DFT results

1. AlCuSi₂P₄ (I4̄, no. 82): DFT-r2SCAN volume 18 Å³/atom